| Formula | Symmetry | Case | Functional | Theoretical smallest direct gap [eV] |
|---|---|---|---|---|
| Mg3Zn2S3Se2 | R3m | 1 GPa | hybrid DFT (HSE06) | 3.202 |
| Na2AsPS4 | P1 | -1% uniaxial deformation along [001] | hybrid DFT (HSE06) | 2.381 |